Q: What does r2SCAN + dilute-defect thermodynamics give for the silicon self-interstitial in Rh2Si in Pnma (Si-Si dumbbell interstitial at an Si site, most stable configuration found) (remark: not checked against measurements)?
A: The effective formation energy at 300 °C in the stoichiometric crystal is 4.18 eV, the apparent activation energy of defect formation at 300 °C for a 0.2 at.% Rh excess is 5.13 eV and the apparent activation energy of defect formation at 300 °C for a 0.2 at.% Si excess is 2.36 eV.

Task: estimate the RPBE + dilute-defect thermodynamics result for the aluminum self-interstitial in Al3Sc in Pm-3m (Al-Al dumbbell on the Al site, approximately along ⟨100⟩) (remark: not checked against measurements).
Answer: effective formation energy at 300 °C in the stoichiometric crystal 2.88 eV, apparent activation energy of defect formation at 300 °C for a 0.2 at.% Al excess 2.51 eV and apparent activation energy of defect formation at 300 °C for a 0.2 at.% Sc excess 3.26 eV